According to WC, VHfN2 in P4/mmm, no. 123 has a density of states within about 0.4 eV of the Fermi level of 0.777 states/eV per atom.
At the LDA level, CdPdAg2 in P4/mmm, no. 123 (remark: doubtful: it includes the strain energy of another functional's geometry) shows an energy of mixing from Ag3Cd and Pd3Cd in the Pm-3m structure of -79.16 meV/atom.
At the LDA level, the point defect Pb(Au) (next to 9 Au and 3 Sn) in SnAu5 in R32, no. 155 (1 out of 20) (remark: doubtful: it includes the strain energy of another functional's geometry) shows a substitution energy of 0.59 eV.
At the optPBE-vdW level, an In4Ag5(0 1 0) slab in P-1, no. 2 (9.1 Å thick film) shows a density of states within about 0.2 eV of the Fermi level of 0.380 states/eV per atom.
At the PBEsol level, Ba3Al2Ge4 in C2/m shows an energy of formation of -0.54 eV/atom.
At the r2SCAN level, the point defect Pd(Au) in Au3Ir2Hf3 in P-62m, no. 189 (1 out of 9) (remark: doubtful) shows a density of states within about 0.4 eV of the Fermi level of 0.454 states/eV per atom.
According to HISS, an InCaO2Cl(1 0 0) slab in C2/m, no. 12 (16.2 Å thick film) has a calculated smallest direct gap of 4.075 eV.
At the PET-MAD-S 1.6 (machine-learned potential) level, Al2ZnAu2 in Pmmn, no. 59 shows a bulk modulus of 106 GPa.
According to r2SCAN, Cu4Ni8Nb3Ta in Fmm2, no. 42 has a density of states within about 0.4 eV of the Fermi level of 0.581 states/eV per atom and an energy of mixing from NbNi2Cu and TaNi2Cu in the Pmmn structure of 0.058 meV/atom.
At the HSE06 level, an AlGa2B2As5(0 1 0) slab in Cm, no. 8 (3.7 Å thick film) shows a surface energy of 0.57 J/m2.
At the PBEsol level, MnPt6Ni5 in P2/m shows an energy of formation of -0.14 eV/atom.
At the EV93 level, ZnCu2CaBa2O6 in P4/mmm, no. 123 shows a density of states within about 0.4 eV of the Fermi level of 0.127 states/eV per atom.